DFT results

intermetallic V₂Ru₂Ga [#63] by optB86b-vdW (remark: doubtful: it includes the strain energy of another functional's geometry) => formation energy -0.33 eV/atom
CaPt₆B₂ (calcium platinum boride) [#191], (101̄1) face, 7.2-Å-thick slab by PET-OMat-S (machine-learned potential) => surface energy 1.50 J/m2
In₂Al₃P₂As₃(100) surface [#44], 4.1-Å-thick slab by DFT-r2SCAN => electron affinity 3.54 eV
Cu₂ZnAlTe₄ (copper zinc aluminum telluride) [#121], neutral Al-on-Cu antisite defect, 32 atoms/cell by DFT-r2SCAN => mean outward shift of the defect site's first shell of neighbours 0.070 Å, largest shift of a host atom 0.084 Å
HfTiMn4 [F-43m], neutral Mn-on-Hf antisite, 24-atom cell by MS-B86bl (remark: doubtful) => density of states within about 0.4 eV of the Fermi level 0.859 states/eV per atom, spin polarisation near the Fermi level 29.48 %, net spin moment of the cell 18.31 μB, largest spin moment on one atom 3.543 μB
IrRh4 [R-3m] by DFT-r2SCAN => lattice constant a 2.693 Å, lattice constant c 33.00 Å, density 14.51 g/cm³, mean distance to the nearest neighbour 2.691 Å, shortest distance between two atoms 2.688 Å
intermetallic Y₂Pt₁₀AlGa₃ [#38] by DFT-r2SCAN => volume 15.9 Å³/atom
HfZrSSe₃ [#8], 2D form, number of layers: 3 by r²SCAN+D3(BJ) => cleavage energy 0.36 J/m2
intermetallic VCo₅ [#65] by DFT-r2SCAN (remark: doubtful) => magnetic moment 1.04 μB/atom
intermetallic TiPd₂Sn, (100) slab, ~8 Å slab cut parallel to {110} of the tetragonal parent structure, with Ni occupying the outermost Pd sites by DFT-HSE06 (remark: doubtful) => work function 4.14 eV
PtSnS (platinum tin sulfide) [#29], (100) face, 6.1-Å-thick slab by MS0 => ionization potential 5.63 eV
SrIr₄Ga₂Ge₄ (strontium iridium gallium germanide) [#121], (001) face, 8.9-Å-thick slab by r²SCAN+SOC => density of states within about 0.2 eV of the Fermi level 0.473 states/eV per atom
Cs₂Se (cesium selenide), (010) slab, ~10 Å thick by DFT-r2SCAN => calculated smallest direct gap 2.148 eV
MgZn₂Te₃ (magnesium zinc telluride) [#119], (100) face, 6.5-Å-thick slab by DFT-r2SCAN => surface energy 0.36 J/m2
ScBi₂S₄Cl [#12] by DFT-PBEsol (remark: doubtful: it relaxed to a cell whose proportions differ from the given one's by over 8%) => lowest optical phonon at the zone centre (negative if imaginary) 41.70 cm⁻¹
Zr₃PdNiCuAl₃ [#174], neutral Zr interstitial, 27 atoms/cell by HISS => density of states within about 0.4 eV of the Fermi level 0.379 states/eV per atom
Fe₇CoB₄ (iron cobalt boride) [#38] by DFT-HSE06 => density of states within about 0.4 eV of the Fermi level 0.312 states/eV per atom, spin polarisation near the Fermi level -23.82 %, largest spin moment on one atom 3.017 μB
EuC₂ (europium dicarbide) [#139], (100) face, 7.6-Å-thick slab by DFT-HSE06 => calculated band gap 0.00 eV
Rb₂Ni₃S₄ (rubidium nickel sulfide) [#69], (110) face, 10.0-Å-thick slab by HISS (remark: doubtful: a missing or small moment may come from starting with too little spin, or none) => calculated band gap 0.00 eV
intermetallic PtPd₃In₄ [#166], neutral vacant Pd site (8-fold site), 32 atoms/cell by DFT-PBEsol => density of states within about 0.4 eV of the Fermi level 0.384 states/eV per atom
intermetallic V₂Pd₃ [#139] by MEAM (force field) => shear modulus (Hill average) 60.12 GPa, Young's modulus (Hill average) 165.0 GPa, elastic constant C11 265.3 GPa, elastic constant C12 156.6 GPa, elastic constant C13 206.6 GPa, elastic constant C33 297.3 GPa
K2MgSnTe4 [I-42m] by DD-PBE0 => calculated band gap 1.76 eV
intermetallic Fe₄IrAl₅(110) surface [#123], 6.1-Å-thick slab by DFT-PBEsol => magnetic moment 0.64 μB/atom
InGaAs₂ (indium gallium arsenide) [#166], (112̄0) face, 3.9-Å-thick slab by DFT-HSE06 => calculated band gap 0.00 eV [experiment: Ga0.5In0.5As (alloy, F-43m): band gap 0.72 eV (polycrystal, 300 K, direct, n = 5e16 to 2.5e18 cm-3, photoconductivity)]
Sc₂Ni₂GaSi (scandium nickel gallium silicide) [#12] by DFT-HSE06 => volume 14.6 Å³/atom
Sr₂HfTe₄ (strontium hafnium telluride) [#55], (010) face, 13.1-Å-thick slab by DFT-PBEsol => surface energy 0.50 J/m2
RhPCl₂ [#156], 2D form, number of layers: 3 by HSE06+D3 => cleavage energy 0.25 J/m2
intermetallic Ir₁₃AuRh₂ [#5], pair in the far arrangement by r²SCAN+SOC (remark: doubtful: it includes the strain energy of another functional's geometry) => interaction energy of the pair (negative for attraction) 0.045 eV
Zn₂Hg₂S₃Se [#6] by DFT-PBEsol => formation energy -0.47 eV/atom
Mn₆N (manganese nitride) [#12] by r²SCAN+rVV10 => density of states within about 0.4 eV of the Fermi level 1.103 states/eV per atom
rhombohedral perovskite lanthanum gallate, Sr-on-La substitution, 1-in-8 replacement by r²SCAN+D4 (remark: doubtful) => net spin moment of the cell 0.335 μB, largest spin moment on one atom 0.024 μB
PdPtSn₂S₈ (palladium platinum tin sulfide) [#2] by DFT (LDA) (remark: doubtful: it includes the strain energy of another functional's geometry) => energy of mixing from PdSnS4 and PtSnS4 in the C2/m structure 0.193 meV/atom